First-principles data

Compound & System & Theory & Remark & Work function [eV] & Change in work function from the unmodified surface [eV] \\
\hline
initially bare Rh(100), after adsorbing 3.5 S per nm² & 1.15 nm² cell & rev-vdW-DF2//r2SCAN+rVV10 & r2SCAN+rVV10 missed its lab check on level shifts & 5.41 & 0.03 \\
O-adsorbed NiSi(010) (28.3 atoms/nm² on the bare surface, Pnma setting with b shortest) & 1.13 nm² supercell & rev-vdW-DF2//r2SCAN+rVV10 & a rebuilt layer, which a real surface needn't reach; r2SCAN+rVV10's magnetism here may be an artefact; the starting surface has a lower form & 4.80 & -0.07 \\
tungsten (110) surface with a half-monolayer (2×1) oxygen overlayer in threefold hollow sites, after adsorption of 10.6 chlorine atoms per square nanometer & 1.13 nm² supercell & RPBE//r2SCAN+rVV10 & a rebuilt layer, which a real surface needn't reach; r2SCAN+rVV10 missed its lab check on level shifts & 5.94 & 1.09 \\